Ti(SO3)(SO4) (R3) was studied in G0W0 with spin-orbit coupling, where its calculated band-gap energy equals 4.6 eV.